{"formula": "interstitial O atom near the interface of HfO2 with GaN(0001)", "case": "0.3 Å into the GaN from interface 1, the Ga face, (0001), of GaN against HfO2, bonded to 1 Ga + 1 N at charge 0, bonded to 1 Ga + 2 Hf at charge -2", "xc": "HSE06", "remark": "one site in one model; the defect moves or rebonds away from this site; its depth differs with its charge; this method missed its lab check", "thermodynamic charge-state transition energy (0/-2) from the valence band top of GaN [eV]": 1.20, "trap depth below the GaN conduction band edge, 0/-2 transition [eV]": 2.01, "defect level (0/-2) above EV of a-HfO2 [eV]": 2.25, "(0/-2) charge transition level below the CBM of amorphous HfO2 [eV]": 3.30}
{"formula": "C on N's site near the interface of Al2O3 on GaN(0001)", "case": "1.5 Å into the GaN from interface 1, the Ga face, (0001), of GaN against Al2O3", "xc": "HISS", "remark": "one site in one model; a metastable level in HSE06; the same calculation in HSE06 missed its lab check", "thermodynamic charge-state transition energy (+1/0) from the valence band top of GaN [eV]": 0.79, "thermodynamic charge-state transition energy (0/-1) from the valence band top of GaN [eV]": 1.10}
{"formula": "Al vacancy near the heterointerface of Al0.25Ga0.75N grown pseudomorphically on GaN(0001)", "case": "1.0-Å depth in Al0.25Ga0.75N relative to interface 2, where Al0.25Ga0.75N meets the (000-1) N-face of GaN, 4 bonds to N", "xc": "HSE06", "remark": "one site in one model; a metastable level; the defect moves or rebonds away from this site; a broken-symmetry spin state; this method missed its lab check", "thermodynamic charge-state transition energy (+2/+1) from the valence band top of GaN [eV]": 0.94, "trap depth below the GaN conduction band edge, +2/+1 transition [eV]": 2.27, "thermodynamic charge-state transition energy (+2/+1) from the valence band top of Al0.25Ga0.75N [eV]": 1.16, "trap depth below the Al0.25Ga0.75N conduction band edge, +2/+1 transition [eV]": 2.56}
{"formula": "interstitial H near the interface of Si3N4 with GaN of either polarity", "case": "Ga-face (0001) GaN/amorphous Si3N4 interface 1, 5.0 Å on the a-Si3N4 side, bonded to 1 N in charge state +1, to 1 Si in charge state -1", "xc": "TASK", "remark": "one site in one model; a metastable level in HSE06; the same calculation in HSE06 missed its lab check", "thermodynamic charge-state transition energy (0/-1) from the valence band top of GaN [eV]": 0.88}